| Compound | Symmetry | Case | Functional | Result | measured |
|---|---|---|---|---|---|
| Tl₄BiSb₃ | I4/mmm, no. 139 | - | rVV10 | density 9.169 g/cm^3; average nearest-neighbor distance ⟨dNN⟩ 3.359 Å; cell length a 6.717 Å; lattice constant c 11.17 Å; ⟨dNN⟩ (Tl site, 12-fold coordination) 3.564 Å | - |
| HgMg3S2Te2 | P3m1 | - | r²SCAN | density 4.341 g/cm^3; average nearest-neighbor distance ⟨dNN⟩ 2.575 Å; cell length a 4.312 Å; lattice constant c 14.09 Å; ⟨dNN⟩ (Mg site, 4-fold coordination) 2.629 Å | - |
| HfFeIrIn | F4̄3m, no. 216 | (110) plane strained biaxially by +1.2% | r²SCAN | density 13.88 g/cm^3; average nearest-neighbor distance ⟨dNN⟩ 2.740 Å; shortest Fe–X distance (X in the first shell) 2.738 Å; longest Fe bond length in the first coordination shell 2.784 Å; εzz (z normal to the (110) plane) -0.838 % | - |
| Ba₂Sr₂ZnAu | P4̄m2, no. 115 | - | r²SCAN | density 4.811 g/cm^3; average nearest-neighbor distance ⟨dNN⟩ 3.355 Å; cell length a 5.583 Å; lattice constant c 7.889 Å; mean separation ⟨d⟩ between strontium and its 4 closest neighbors 3.420 Å; mean separation ⟨d⟩ between barium and its 4 closest neighbors 3.418 Å | - |
| Mo3AlNi2 | P3m1 | - | r²SCAN | density 8.588 g/cm^3; average nearest-neighbor distance ⟨dNN⟩ 2.556 Å; cell length a 2.726 Å; lattice constant c 12.99 Å; ⟨dNN⟩ (Mo site, 12-fold coordination) 2.783 Å | - |
| Ba₂Mg₂Te₃Se | Pm, no. 6 | - | r²SCAN | density 5.014 g/cm^3; average nearest-neighbor distance ⟨dNN⟩ 3.034 Å; cell length a 7.686 Å; length of lattice vector b 4.427 Å; lattice constant c 8.056 Å; ∠(a, c) of the conventional cell 108.5 deg | - |
| Au₂SnIn | Fm3̄m, no. 225 | - | GGA-PBEsol | density 12.54 g/cm^3; average nearest-neighbor distance ⟨dNN⟩ 2.999 Å; cell length a 6.926 Å; ⟨dNN⟩ (Sn site, 12-fold coordination) 3.154 Å | - |
| Mg₃ZnO₄ | Pm3̄m, no. 221 | (001) plane strained biaxially by -1% | r²SCAN | density 4.531 g/cm^3; average nearest-neighbor distance ⟨dNN⟩ 2.088 Å; shortest O–X distance (X in the first shell) 2.088 Å; longest O bond length in the first coordination shell 2.125 Å; εzz (z normal to the (001) plane) 0.767 % | - |
| L12 TiPt3 | Pm-3m | - | r²SCAN | density 17.44 g/cm^3; average nearest-neighbor distance ⟨dNN⟩ 2.772 Å; cell length a 3.921 Å; ⟨dNN⟩ (Ti site, 12-fold coordination) 2.772 Å | a = 3.898 Å (L1_2, 298 K) |
| LiVTe2 | P63/mmc | - | HSE | density 6.172 g/cm^3; average nearest-neighbor distance ⟨dNN⟩ 2.737 Å; cell length a 3.650 Å; lattice constant c 14.60 Å; ⟨dNN⟩ (V site, 6-fold coordination) 2.684 Å | - |
| TaTiVN₃ | P6̄, no. 174 | - | r²SCAN | density 8.573 g/cm^3; average nearest-neighbor distance ⟨dNN⟩ 2.009 Å; cell length a 5.053 Å; lattice constant c 2.819 Å; ⟨dNN⟩ (Ti site, 3-fold coordination) 1.960 Å | - |
| BaPbTe₂ | R3̄m, no. 166 | - | r²SCAN | density 6.312 g/cm^3; average nearest-neighbor distance ⟨dNN⟩ 3.366 Å; cell length a 4.813 Å; lattice constant c 23.59 Å; ⟨dNN⟩ (Ba site, 6-fold coordination) 3.486 Å | - |